First-principles data

| Crystal | Space group | Method | Shear modulus μ [GPa] | Young modulus [GPa] |
|---|---|---|---|---|
| ScHf₂Sb | Cmcm, no. 63 | r2SCAN meta-GGA | 50 | 128 |
| Lu₃Ni₆Al₂ | Im3̄m, no. 229 | r2SCAN meta-GGA | 67 | 168 |
| wurtzite MgTe | - | r2SCAN meta-GGA | 13 | 35 |
| CoBe₂ | Fd3̄m, no. 227 | r2SCAN meta-GGA | 150 | 346 |